TiNbSi₂ [C2/m] was studied in DFT-HSE06, where its density of states within about 0.2 eV of the Fermi energy equals 0.394 states/eV per atom and its average electron speed at the Fermi level equals 5.924 10⁵ m/s.